First-principles data

InAs(100)/V3Ge interface by r2SCAN with HSE06 band edges (remark: this method failed its lab check) -> barrier height ΦBn -0.26 eV, barrier height ΦBp 0.51 eV
SnO2(101)/Cu(001) interface by r2SCAN+rVV10 with HSE06 band edges -> barrier height ΦBn 0.03 eV; vs experiment: Cu on SnO2: Schottky barrier for electrons 0.47 eV (298 K, photoresponse)